Simulation summary

According to DFT (PBEsol), cubic perovskite potassium metaniobate (-1.5% biaxial strain in the (110) plane) has a computed band-gap energy of 1.46 eV.